Simulation summary

With r²SCAN+rVV10//rev-vdW-DF2, we obtain for the reaction AlH2* → AlH* + H* on Ru(0001) (remark: the same calculation in rev-vdW-DF2 missed its lab check) a reaction barrier measured from the adsorbed reactant of 0.08 eV. Calculations on MeSO3H adsorbed on amorphous SiO2 with 4.1 Si-CH3 per nm² (adsorbed without dissociation, 0.69/nm²) with r²SCAN+rVV10 (remark: one small patch, and a learned potential made the glass) yield a shortest H···acceptor distance in an O-H···O hydrogen bond from the adsorbate of 1.82 Å, a maximum change in S–O bond length upon adsorption of -0.028 Å and a maximum change in O–H bond length upon adsorption of 0.018 Å. With transition-state theory on PBEsol, we obtain for a single Ni adatom on 1 ML pseudomorphic Ni/Cu(100) (remark: not checked against measurements; the added element's arrangement is assumed) a surface-diffusion hop rate per path, lowest-barrier direction, 25 °C of 3.8e-05 s⁻¹, a surface-diffusion hop rate per path, lowest-barrier direction, 100 °C of 0.10 s⁻¹, a surface-diffusion hop rate per path, lowest-barrier direction, 250 °C of 830 s⁻¹ and a surface-diffusion hop rate per path, lowest-barrier direction, 400 °C of 120000 s⁻¹. Calculations on the silicon–iodine neutral-atom pair in isolation (lowest-energy state found, zero impact parameter, as a function of c.m. collision energy) with scalar-relativistic MP2 (remark: not checked against measurements) yield a distance of closest approach at 1 eV of 1.864 Å, a distance of closest approach at 3 eV of 1.787 Å, a distance of closest approach at 10 eV of 1.622 Å, a distance of closest approach at 30 eV of 1.392 Å, a distance of closest approach at 100 eV of 1.076 Å and a distance of closest approach at 300 eV of 0.809 Å. Calculations on V3B4 in Immm with TASK (remark: not checked against measurements) yield a specific Sharvin conductance, (111) plane of 0.798 ×10¹⁵ S/m² and a mean ballistic G/A, averaged over all planes of 0.794 ×10¹⁵ S/m². With r2SCAN, we obtain for Ca4In2N in I41/amd (r2SCAN-optimized geometry) a Fermi velocity averaged over the Fermi surface of 5.02 ×10⁵ m/s. With HSE06, we obtain for a N atom occupying an O lattice site next to a N atom occupying an O lattice site (N_O–N_O) in β-Ga2O3 in C2/m (energetically preferred configuration in each charge state) (remark: the pair may not be bound; its two charges lie on unlike sites or axes; not checked against measurements) a (0/2-) CTL above the VBM of 3.66 eV, a dε(0/-2)/dP, referenced to the VBM of 17 meV/GPa and a shift per unit pressure of the (0/-2) trap depth measured from the conduction band edge, EC − ET of 29 meV/GPa. With r2SCAN, we obtain for the γ-line for a rigid shift of 1/3[-12-10] on the (10-10) plane of Cd in P63/mmc (remark: not checked against measurements) an unstable stacking fault energy γ_usf with relaxation only normal to the slip plane of 379 mJ/m², a position of the unstable stacking fault as a fraction of the slip vector (normal relaxation only) of 0.5 and a maximum restoring stress, relaxation along the plane normal only of 4.20 GPa. Calculations on Ti in an interstitial position (Ti_i) in C40 MoSi2 with r²SCAN with HSE06 band edges (remark: a lower state may be missing; a further charge may be stable; a charge may not be stable; this method missed its lab check) yield a highest stable charge q of 2 e and a q_min (lowest stable charge state) of 0.00 e. Calculations on the gas-phase dissociative ionization e⁻ + GeHBr3 → GeBr3⁺ + H + 2 e⁻ with ωB97M-V//ωB97X-D3(BJ) (remark: not checked against measurements) yield a thermochemical threshold Eth(0 K) of 11.25 eV. Calculations on gaseous Ru(PhEt)(chd) (10 Pa in 100 Pa of N2, PhEt: ethylbenzene, chd: 1,3-cyclohexadiene) with unimolecular rate theory on r²SCAN-D4//PBE0-D3(BJ) (remark: the same calculation in ωB97M-V missed its lab check on main-group rates; faster routes may be missing) yield a log10 of the upper limit to the total single-step unimolecular decomposition rate in s⁻¹ at 100 °C of -23.3, a log10 of the upper limit to the total single-step unimolecular decomposition rate in s⁻¹ at 200 °C of -14.1, a log10 of the upper limit to the total single-step unimolecular decomposition rate in s⁻¹ at 300 °C of -8.2, a log10 of the upper limit to the total single-step unimolecular decomposition rate in s⁻¹ at 400 °C of -4.0 and a T(k_tot,upper = 0.01 s⁻¹) for one-step unimolecular decomposition of 460 °C. With rev-vdW-DF2, we obtain for AlHCl/CoAl(110) with mixed Al/Co termination (remark: this method missed its lab check) a ΔE_form with Al(s) and HCl(g) as reference states of -3.18 eV. Calculations on an In atom (bonded to 5 O; 3.80 Å from the defect) at an O vacancy holding one H (charge -1; as H on metal; the missing O was bonded to 1 In and 3 Zn; nearest metals Zn at 1.5 Å, Zn at 2.0 Å, Zn at 2.1 Å, In at 2.1 Å and In at 3.5 Å) in In-Zn-O in the amorphous phase (In:Zn at. ratio 1:3) with r2SCAN (remark: such values missed their lab check, which had only other elements; a learned potential made the glass; it may ionize in a larger cell; metals trap two of the electrons, and in HSE06 such forms are almost never as stable as charge +1) yield a ¹¹⁵In C_Q of 228 MHz and an electric-field-gradient (EFG) asymmetry η of 0.89. With scalar-relativistic r²SCAN, we obtain for an isolated pair of neutral Hf atoms (lowest electronic state found, the interaction energy over the bare nuclei's repulsion) (remark: not checked against measurements; lacks spin-orbit coupling, which matters here) an interatomic screening function at 1.8 Å separation of 7.69e-05, an interatomic screening function at 2 Å separation of -1.58e-05 and an interatomic screening function at 2.2 Å separation of -5.96e-05. With optB88-vdW//r²SCAN+rVV10, we obtain for the reaction Hf(NMe2)4 → Hf(NMe2)3* + NMe2* (Hf(NMe2)4 = tetrakis(dimethylamido)hafnium) at a full inhibitor layer of butylphosphonic acid (bound by BuPO3H2 + OH* → PC4H10O3* + H2O; 5.6 per nm²), less one molecule per cell, on native copper oxide modeled as Cu2O(100) with 5.6 bridging OH nm⁻² (A = 1.43 nm² per cell) (remark: not checked against measurements; from a constrained structure, not a true saddle; the reference layer relaxed to a lower form) a transition-state energy relative to the separated reactants of 7.31 eV and a barrier height measured from the adsorbed state of 8.31 eV. With rev-vdW-DF2, we obtain for cleavage of adsorbed cyclo[CH(SiCl3)CHCHCHCH] into adsorbed cyclopentadienyl and adsorbed SiCl3 on the Si-terminated Mo3Si(110) surface (remark: this method missed its lab check) a reaction barrier measured from the adsorbed reactant of 0.46 eV and an ETS relative to the gas-phase reactant of -0.37 eV. Calculations on aqueous-phase Si–O bond scission by H3PO4 + H3O⁺ in the SiO2 model cluster Si(OH)3-OSi(OH)3 (1 M pre-complexed etchant, +3 explicit H2O, associative route) with ωB97M-V/SMD//B3LYP-D4 (remark: this method missed its lab check; the change with temperature is unreliable) yield an effective activation Gibbs energy at 80 °C (maximum rise above the lowest preceding minimum, reactants included) of 78.1 kJ/mol, a log₁₀(k_TST/s⁻¹) per bond (80 °C, [preassociated etchant] = 1 M) of 1.3, an effective activation Gibbs energy at 160 °C (maximum rise above the lowest preceding minimum, reactants included) of 97.1 kJ/mol and a log₁₀(k_TST/s⁻¹) per bond (160 °C, [preassociated etchant] = 1 M) of 1.3. With r²SCAN on r²SCAN+rVV10 geometries, we obtain for a surface Al atom (bonded to 3 N, and to N of the adsorbate; level with the adsorbate-free surface's top heavy atom; one of 2 alike) beside reacted SiMe2(NMe2)2 (split into C4H12NSi (on Al and N) and C2H6N (on Al)) on clean (10-10)-oriented AlN surface (at a coverage of 1.08/nm²) (remark: other products may be lower) a Bader atomic charge q(Al) in the electronic ground state of 2.39 e, a QTAIM charge of Al in the presence of the core hole, including the hole's charge of 2.69 e and a spread of the Al 2p3/2 initial-state shifts across like atoms (highest minus lowest) of 0.29 eV. With CCSD(T)//ωB97X-D3(BJ), we obtain for the reaction GaH(OH)(g) + e⁻ → GaH⁺(g) + OH⁻(g) + e⁻ (remark: not checked against measurements) a thermochemical threshold Eth(0 K) of 9.63 eV. Calculations on the initial uptake of RuO4 with no inhibitor on bare Ru(0001) versus AlN(0001), with NH2 on three in four of the top Al atoms and NH3 on the rest (precursor at 10 Pa) with transition-state theory on optB88-vdW//r²SCAN+rVV10 (no better than guessing on published processes) (remark: r2SCAN+rVV10 missed its lab check on sticking probabilities; first steps on ideal surfaces, not a film's selectivity; the limits are for a further step that takes 1 s or no time; this approach missed its lab check on selectivity; uptake on Ru(0001) may be too high) yield a lower limit of log10 r_uptake(Ru(0001)) − log10 r_uptake(AlN) at 150 °C of 22.3, a lower limit of log10 r_uptake(Ru(0001)) − log10 r_uptake(AlN) at 250 °C of 18.7, a lower limit of log10 r_uptake(Ru(0001)) − log10 r_uptake(AlN) at 350 °C of 16.2, an upper limit of log10(R_Ru(0001)/R_AlN) for uptake at 150 °C of 28.9, an upper limit of log10(R_Ru(0001)/R_AlN) for uptake at 250 °C of 26.7 and an upper limit of log10(R_Ru(0001)/R_AlN) for uptake at 350 °C of 25.1. With r²SCAN-D4//ωB97X-D3(BJ), we obtain for the initial complex of ZrCl4 with Al(CH3)3 on the gas-phase ligand-exchange pathway to Zr(CH3)Cl3 + Al(CH3)2Cl (spin singlet) (remark: not checked against measurements) an enthalpy relative to the separated reactants at 298 K of -69.1 kJ/mol. Calculations on the band of the symmetric Si-H stretch of SiH3 bonded to Ge (one mode per cell) at the reacting site after the step SiH4(g) → SiH3* + H* (at the two atoms of one dimer (bare Ge and bare Ge)) on Si(001)-2×1 with adsorbed H on all spectator sites (in-plane cell area of 2.4 nm²) with PBEsol (remark: the product may have lower forms) yield an average length of the bonds undergoing the stretching vibration of 1.499 Å. Calculations on Mg-doped tetragonal (P42/nmc) HfO2 with Mg on 3.12% of cation sites and compensating vacancies on 1.56% of O sites (εxx = εyy = -1% referred to the polar phase's (001) plane, this phase's own lowest-energy orientation, one SQS realization, Hf31MgO63) with LDA (remark: not checked against measurements; the tetragonal cell is distorted, and is tetragonal only on average) yield a min(apc, bpc, cpc) of 4.925 Å, a pseudocubic lattice parameter bpc, with apc ≤ bpc ≤ cpc of 5.071 Å and a pseudocubic long-axis length of 5.122 Å. With HSE06 (partly with r²SCAN force constants) + T-matrix and Boltzmann transport, we obtain for a Ti atom occupying a Hf lattice site (Ti_Hf) in baddeleyite-type HfO2 (neutral, 1e20 defects/cm³, axes a < b < c) (remark: the same calculation in r2SCAN missed its lab check; the host's anharmonic force constants fit less well than usual) a κph (∥ a, 300 K) of 12.4 W/mK, a lattice thermal conductivity along the b axis at room temperature of 13.2 W/mK and a lattice thermal conductivity perpendicular to the ab plane at room temperature of 10.6 W/mK.